DFT results

Compound, Space group, Theory, Phonon-limited resistivity at 300 K along the best direction in r2SCAN [μΩ cm], Ratio of the highest to the lowest resistivity by direction in r2SCAN, Phonon-limited resistivity at 77 K by Ziman's formula [μΩ cm], Rise of the phonon-limited resistivity with temperature at 300 K in r2SCAN [% per K], Drude lifetime of the electrons at 300 K in r2SCAN [fs], Plasma energy in r2SCAN [eV]
ordered Zr0.5Ti0.5N, #166, r²SCAN, 19.04, 1.06, 1.81, 0.42, 4.4, 7.46